Calculated properties

- ordered Ge₂.₅Si₀.₅N₄ [F4̄3m], biaxially strained by +0.75% in the (111) plane: PET-OMat-S (machine-learned potential) mean lattice thermal conductivity at 300 K 30.01 W/(m K), lattice thermal conductivity across the c axis at 300 K 29.58 W/(m K), lattice thermal conductivity along the c axis at 300 K 30.87 W/(m K), mean lattice thermal conductivity at 300 K with a single isotope of each element 31.55 W/(m K)
- sodium aluminum sulfide (NaAlS₂) [P3̄m1]: DFT (r2SCAN) mean lattice thermal conductivity at 300 K 7.274 W/(m K), lattice thermal conductivity across the c axis at 300 K 9.058 W/(m K), lattice thermal conductivity along the c axis at 300 K 3.706 W/(m K), mean lattice thermal conductivity at 300 K with a single isotope of each element 7.306 W/(m K)
- SnGeSi₄ [I4̄m2], +3.6% shear deformation between [110] and [001]: DFT (PBEsol) (remark: doubtful: two programs disagree under PBEsol) mean lattice thermal conductivity at 300 K 31.59 W/(m K), lattice thermal conductivity along the c axis at 300 K 22.32 W/(m K), mean lattice thermal conductivity at 300 K with a single isotope of each element 35.20 W/(m K)
- ordered Hg₀.₆Zn₀.₄Te [R3m]: DFT (PBEsol) (remark: doubtful) mean lattice thermal conductivity at 300 K 1.439 W/(m K), lattice thermal conductivity along the c axis at 300 K 0.870 W/(m K), mean lattice thermal conductivity at 300 K with a single isotope of each element 1.452 W/(m K)
- TiSiO4 [I41/amd]: DFT (r2SCAN) mean lattice thermal conductivity at 300 K 10.22 W/(m K), lattice thermal conductivity across the c axis at 300 K 10.73 W/(m K), lattice thermal conductivity along the c axis at 300 K 9.200 W/(m K), mean lattice thermal conductivity at 300 K with a single isotope of each element 10.29 W/(m K)
- LiMg₂NTe [P4/mmm]: DFT (r2SCAN) mean lattice thermal conductivity at 300 K 6.156 W/(m K), lattice thermal conductivity across the c axis at 300 K 6.981 W/(m K), lattice thermal conductivity along the c axis at 300 K 4.507 W/(m K), mean lattice thermal conductivity at 300 K with a single isotope of each element 6.430 W/(m K)
- magnesium zinc oxide (MgZn₂O₃) [P3m1]: PET-OMAD-S (machine-learned potential) mean lattice thermal conductivity at 300 K 32.89 W/(m K), lattice thermal conductivity across the c axis at 300 K 35.57 W/(m K), lattice thermal conductivity along the c axis at 300 K 27.53 W/(m K), mean lattice thermal conductivity at 300 K with a single isotope of each element 35.31 W/(m K)
- silicon carbide (SiC) [Pnnm], at p = 3 GPa: PET-OMAD-S (machine-learned potential) mean lattice thermal conductivity at 300 K 294.2 W/(m K), mean lattice thermal conductivity at 300 K with a single isotope of each element 324.7 W/(m K) [experiment: SiC (phase not stated) at ambient pressure: thermal conductivity 4.9 W/(cm K) (300 K)]
- tetragonal SiS2 [I-42d]: PET-OMAD-S+D3(BJ) (machine-learned potential) mean lattice thermal conductivity at 300 K 9.395 W/(m K), lattice thermal conductivity across the c axis at 300 K 8.213 W/(m K), lattice thermal conductivity along the c axis at 300 K 11.76 W/(m K), mean lattice thermal conductivity at 300 K with a single isotope of each element 9.541 W/(m K)
- ordered Mg₀.₈Zn₀.₂O [Immm], at p = 6 GPa: DFT (r2SCAN) mean lattice thermal conductivity at 300 K 27.46 W/(m K), mean lattice thermal conductivity at 300 K with a single isotope of each element 28.91 W/(m K)
- selenium trioxide (SeO₃) [Pnna]: PET-OMAD-S+D3(BJ) (machine-learned potential) mean lattice thermal conductivity at 300 K 20.37 W/(m K), mean lattice thermal conductivity at 300 K with a single isotope of each element 20.90 W/(m K)
- Mg2Zn3O5 [I-4m2], -1% biaxial strain in the (001) plane: DFT (r2SCAN) mean lattice thermal conductivity at 300 K 28.43 W/(m K), lattice thermal conductivity across the c axis at 300 K 33.80 W/(m K), mean lattice thermal conductivity at 300 K with a single isotope of each element 30.63 W/(m K)
- boron nitride (BN) [F4̄3m], uniaxial strain ∥ [001]: -2.4%: PET-MAD-S 1.6 (machine-learned potential) mean lattice thermal conductivity at 300 K 917.8 W/(m K), lattice thermal conductivity across the c axis at 300 K 917.4 W/(m K), lattice thermal conductivity along the c axis at 300 K 918.4 W/(m K), mean lattice thermal conductivity at 300 K with a single isotope of each element 1842 W/(m K) [experiment: unstrained BN (cubic, F-43m): thermal conductivity 6 W/(cm K) (polycrystal), thermal conductivity 740 W/(m K) (296 K); unstrained BN (zinc blende, F-43m): thermal conductivity 7.4 W/(cm K) (300 K, highest experimentally achieved)]
- L-Mg₂NF, at p = 5 GPa: PET-OMat-S+D3(BJ) (machine-learned potential) mean lattice thermal conductivity at 300 K 13.43 W/(m K), lattice thermal conductivity across the c axis at 300 K 15.48 W/(m K), lattice thermal conductivity along the c axis at 300 K 9.319 W/(m K), mean lattice thermal conductivity at 300 K with a single isotope of each element 13.71 W/(m K)
- zinc silicon nitride (ZnSiN₂) [R3̄m], uniaxial strain ∥ [0001]: +0.8%: PET-MAD-S 1.6 (machine-learned potential) mean lattice thermal conductivity at 300 K 10.37 W/(m K), lattice thermal conductivity across the c axis at 300 K 12.79 W/(m K), lattice thermal conductivity along the c axis at 300 K 5.519 W/(m K), mean lattice thermal conductivity at 300 K with a single isotope of each element 10.56 W/(m K)
- yttrium scandium aluminum nitride (YScAlN₃) [P3m1], uniaxial strain ∥ [11̄00]: -0.8%: PET-OMAD-S (machine-learned potential) mean lattice thermal conductivity at 300 K 8.525 W/(m K), lattice thermal conductivity across the c axis at 300 K 9.143 W/(m K), lattice thermal conductivity along the c axis at 300 K 7.291 W/(m K), mean lattice thermal conductivity at 300 K with a single isotope of each element 8.527 W/(m K)